compound & case & method & remark & result \\
\hline
amorphous Ga50Sn23Zn18Zr9 oxide & - & r2SCAN+rVV10 & a learned potential made the glass & mean Born charge (Ga) 3.00 e; mean Born charge (O) -2.07 e; mean Born charge (Sn) 4.00 e; mean Born charge (Zn) 2.18 e; mean Born charge (Zr) 4.92 e \\
a-Ta₂₈.₅₇O₇₁.₄₃ (at.%) & substitutional Be on the Ta site, mean over sites, Fermi level at the valence band's top, against hcp Be and bcc Ta & r²SCAN & the same calculation in HSE06 failed its lab check; a learned potential made the glass & formation energy (charge -1) 7.72 eV; formation energy (charge -2) 9.46 eV; formation energy (charge -3) 10.24 eV \\